We ran PBEsol on the (110) surface of Sc2ZnAl [Fm-3m] (4.7 Å film) and found that its mean nearest-neighbour distance is 2.832 angstrom, its z<sub>max</sub> − z<sub>min</sub> of the slab's atomic positions is 2.771 angstrom and its shortest nearest-neighbor distance is 2.809 angstrom.